Y$_3$Si$_6$N$_{11}$ [P4bm, tetragonal]; HSE06; computed band gap: 4.31 eV
barium lanthanum gallium oxide Ba$_2$LaGaO$_5$ [P2$_1$/c, monoclinic], temperature: 300; Boltzmann equation in PET-MAD, on a structure that the potential relaxed and DFT didn't; mean lattice thermal conductivity at 300 K by the Boltzmann equation in a learned potential: 1.29 W/(m K); lattice thermal conductivity in its best direction at 300 K by the Boltzmann equation in a learned potential: 1.40 W/(m K); lattice thermal conductivity in its worst direction at 300 K by the Boltzmann equation in a learned potential: 1.19 W/(m K); ratio of the best direction's lattice thermal conductivity to the worst's at 300 K by the Boltzmann equation in a learned potential: 1.18; mean lattice thermal conductivity with one isotope of each element at 300 K by the Boltzmann equation in a learned potential: 1.29 W/(m K); mean width of the phonons, as a share of their frequency, at 300 K by the Boltzmann equation in a learned potential: 4.23 %
calcium silver iodide CaAgI$_3$ [C2/c, monoclinic]; r²SCAN; volume: 39.6 Å³ per atom
Al1 Li2 S4 Sc1 [#5]; r²SCAN; electronic permittivity: 5.94; lowest optical vibration at Γ: 122 cm⁻¹; highest vibration at Γ, with the longitudinal shift: 473 cm⁻¹; mean frequency of the polar vibrations: 186 cm⁻¹
Yb-Pd-Sn compound YbPdSn$_2$ [Cmcm, orthorhombic]; r²SCAN; formation energy: -0.70 eV per atom
TlBaTiNbO$_6$ [R3m, rhombohedral]; HSE06; computed least direct gap: 2.67 eV; computed band gap with spin-orbit coupling: 2.45 eV; density: 7.15 g/cm³; energy above competing phases: 83 meV/atom
NbSeBr$_3$ (11$\bar{1}$) [P2/c, monoclinic]; r2SCAN+rVV10; surface energy: 0.21 J/m²
TaNb9O [P4/mmm]; r²SCAN; density: 9.25 g/cm³; energy above competing phases: 120 meV/atom; cohesive energy: 6.53 eV/atom; states at Fermi level: 0.99 per eV per atom
Be$_3$Sn$_2$P$_4$Se [P222, orthorhombic]; r²SCAN; volume: 19.4 Å³ per atom
Sr(N$_3$)F (10$\bar{1}$0) [P$\bar{6}$m2, hexagonal]; r²SCAN; surface energy: 0.34 J/m²
Na$_5$(CN$_2$)$_2$(N$_3$) [I4/mmm, tetragonal]; r²SCAN; static dielectric constant: 6.6
Hg5Te4Se [R3m]; r2SCAN+rVV10; formation energy: -0.17 eV per atom
germanium arsenide [R3m, rhombohedral]; r2SCAN+rVV10; volume: 24.1 Å³ per atom
ThGe$_4$S$_6$ (101) [P$\bar{1}$, triclinic]; r2SCAN+rVV10; surface energy: 0.25 J/m²
GaSi$_4$C$_4$N [R3m, rhombohedral]; HSEsol; computed least direct gap: 4.22 eV; density: 3.92 g/cm³; energy above competing phases: 37 meV/atom
barium strontium silicide Ba$_3$SrSi$_4$ [Pmm2, orthorhombic]; r²SCAN; density: 4.14 g/cm³; energy above competing phases: 8 meV/atom; cohesive energy: 3.85 eV/atom; states at Fermi level: 0.27 per eV per atom
Sc2Hf3Si3C [P63/mcm], (11-22) surface; r²SCAN; surface energy: 1.80 J/m²
Cu$_2$Te$_2$Se [P$\bar{1}$, triclinic]; isotropic Eliashberg theory in r2SCAN; superconducting temperature by isotropic Eliashberg theory in r2SCAN: 0.1 K
Tc$_4$Os$_4$CN [P$\bar{6}$m2, hexagonal]; r²SCAN; bulk modulus: 395 GPa
sodium calcium silicide Na$_3$CaSi$_8$ [P$\bar{4}$m2, tetragonal]; r²SCAN; redness a* less yellowness b*: 10
lithium neodymium oxide LiNd$_2$O$_3$ [Immm, orthorhombic]; r²SCAN; volume: 13.4 Å³ per atom
iron dioxide [C2/m, monoclinic]; r2SCAN+U; largest atomic moment: 3.91 μB; magnetisation: 0.00 T; lead of parallel spins over the best other order: -136 meV per magnetic atom
molybdenum gallium silicide MoGaSi [Fdd2, orthorhombic]; r²SCAN; volume: 14.3 Å³ per atom
lithium titanium oxide LiTiO$_2$ [Fd$\bar{3}$m, cubic]; r²SCAN; ratio of the second-greatest to the greatest of the three principal plasma energies: 1; share of sunlight that a flat surface absorbs: 60 %; transmittance of daylight through a film 10 nm thick: 95 %; plasmonic quality −ε1/ε2 at 633 nm: 1.12; reflectance at 633 nm: 49 %; mean ε2 of the transitions between bands from 800 to 2500 nm: 16.2